First-principles data

Ni6Cu3Sn2Sb (P-3m1), (10-10) face, t_film = 10.8 Å by HSE06 -> work function 4.62 eV
trigonal selenium, substitutional manganese dopant, x_Mn = 11.1% by GAM -> net spin moment of the cell 3 μB, largest spin moment on one atom 3.410 μB
Rb2AgRhCl6, (10-10)-cut slab, ~12 Å thick, indexed on the ordered crystal's axes by r2SCAN -> ionization energy 5.10 eV
Ba2ScTaO6 (P4/mmm), neutral oxygen vacancy (next to 2 Ta), 40-atom cell, chemical potentials of the pure elements by r²SCAN+rVV10 -> formation energy 6.96 eV
RuPtNi2Al2 (P4mm), (110) surface, 3.9 Å film by r²SCAN+rVV10 -> theoretical band gap 0.00 eV
TiRu2Si, (110)-cut slab, thickness ≈ 15 Å by vdW-DF3-opt2 -> density of states within about 0.2 eV of the Fermi level 0.304 states/eV per atom
Hf2MnCo3 (R-3m), neutral hafnium vacancy, 24-site supercell by r2SCAN -> density of states within about 0.4 eV of the Fermi level 0.779 states/eV per atom, spin polarisation near the Fermi level -31.26 %, net spin moment of the cell 23.79 μB, largest spin moment on one atom 3.183 μB
Sr2SnSb2 (P4/mbm), (100) face, t_film = 12.3 Å by r²SCAN+SOC (remark: doubtful) -> density of states within about 0.2 eV of the Fermi level 0.217 states/eV per atom
Co5NiS8 (I-4m2), neutral cobalt vacancy (6-fold site), 28-site supercell by r2SCAN -> density of states within about 0.4 eV of the Fermi level 0.573 states/eV per atom
KSmF4 (Pnma), (001) face, t_film = 7.7 Å by HSE06 -> electron affinity 2.21 eV
Pd2Ni (I4/mmm) by MEAM (force field) -> elastic constant C44 82.65 GPa, Poisson's ratio (Hill average) 0.358, longitudinal speed of sound in a polycrystal 4.939 km/s, transverse speed of sound in a polycrystal 2.322 km/s, elastic Debye temperature 325.6 K
Al3In9P2Sb10 (Cm) by N12-SX -> theoretical band gap 0.72 eV
LuTlS2 (R-3m), In substituting for Tl, 1 in 7 by DD-RSH-CAM -> theoretical widest gap near the Fermi level 1.867 eV, theoretical gap between filled and empty levels 1.867 eV
ordered Sn0.5Ge2Si0.5N4 (I-4), aluminum incorporated on the germanium sublattice, on 1 of 8 sublattice sites by HSE06 (remark: doubtful: the run may have ended in a false, metastable or unconverged electronic or spin state) -> theoretical widest gap near the Fermi level 2.678 eV, theoretical gap between filled and empty levels 0.000 eV, largest spin moment on one atom 0.199 μB
Au6Ag15Zn10Ni2 (C2/m), middle pair by vdW-DF2 (remark: doubtful: it includes the strain energy of another functional's geometry) -> interaction energy of the pair (negative for attraction) 0.079 eV
BaAl2Ti2O8 (P-3) by rigid-ion Morse (force field) -> volume 16.0 Å³ per atom
NbPt4Pd2, (110)-cut slab, ~11 Å thick, indexed on the ordered crystal's axes by PBEsol -> work function 5.17 eV
VW3CN3 (P3m1), (11-20) face, t_film = 4.3 Å by HSE06 -> theoretical band gap 0.00 eV
TiNb2Mo5 (I4/mmm), tantalum incorporated on the titanium sublattice, on 1 of 4 sublattice sites by r²SCAN+SOC -> density of states within about 0.4 eV of the Fermi level 0.704 states/eV per atom
CrRh (Cmmm), (100) surface, 5.7 Å film by MACE-MPA-0 (machine-learned potential) -> surface energy 2.37 J/m²
Co8In (I4/mmm) by MACE-MPA-0 (machine-learned potential) -> volume 12.0 Å³ per atom
Ta3In (Pm-3n), neutral tantalum on the indium site, in the tantalum-rich limit, using a cell of 32 atoms by SOGGA11 (remark: doubtful: it includes the strain energy of another functional's geometry) -> formation energy -0.94 eV
ZrAg2In (P4mm) by PBEsol -> elastic constant C13 105.4 GPa, elastic constant C33 115.8 GPa, elastic constant C44 63.71 GPa, Poisson's ratio (Hill average) 0.381, longitudinal speed of sound in a polycrystal 3.994 km/s, transverse speed of sound in a polycrystal 1.753 km/s
Ti2TaCo3 (P4/mmm) by EAM (force field) (remark: doubtful: it relaxed to a cell whose proportions differ from the given one's by over 8%; without LO-TO splitting) -> highest zone-center phonon 296 cm⁻¹
LuAlC (P2_1/m) by optB88-vdW -> theoretical band gap 0.00 eV
Pt3Ag7, (110)-cut slab, ~9 Å thick ({111} of the parent cubic lattice) by HSE06 -> work function 4.75 eV
HfRuPtSi2 (I-4m2), (100) face, t_film = 7.9 Å by LDA -> density of states within about 0.2 eV of the Fermi level 0.632 states/eV per atom
ordered Mg0.2Cd0.8O (I-4), (100) face, t_film = 11.8 Å by PBEsol -> surface energy 1.49 J/m²
Na2US3 (C2/m), (010) surface, 11.9 Å film by r2SCAN -> magnetic moment 0.33 μB per atom
Sc2TiAs3 (I4/mmm), (110) face, t_film = 5.3 Å by r2SCAN -> mean distance to the nearest neighbour 2.623 Å, distance between the film's outermost nuclei 3.017 Å, shortest distance between two atoms 2.530 Å
ordered AlP0.25As0.25Sb0.5 (Amm2) by HSE06 -> theoretical band gap 1.29 eV
La4PdPtN4 (Cmmm) by vdW-DF3-opt2 -> volume 17.7 Å³ per atom